When the (10-1) surface of Tb3GaS2 (C2/m) is calculated with r2SCAN, the vacuum work function is 3.37 eV.
When ordered ZnTe₀.₈₇₅S₀.₁₂₅ (F4̄3m, No. 216) is calculated with r²SCAN+rVV10, the density ρ is 5.58 g/cm3, the formation energy ΔEcp relative to the most competing phases is 30 meV atom⁻¹ and the crystal binding energy relative to isolated atoms is 2.69 eV per atom.
We ran r²SCAN+rVV10, against HSE06's band edges on P on Se's site in Cd5SeS4 (R3m) and found that its EA − EV is 0.76 eV and its depth of the deepest CTL from the closest band edge is 0.76 eV.
We ran the study of adsorption in HSE06 (starting from r²SCAN's structures) on the (0001) surface of CsAg (R-3m) and found that its adsorption energy E_ads of COOH calculated with the HSE06 hybrid functional is -1.05 eV, its HSE06-calculated ΔΔE_ads(COOH − HCOO) is 1.828 eV and its adsorption energy E_ads of HCOO calculated with the HSE06 hybrid functional is -2.88 eV.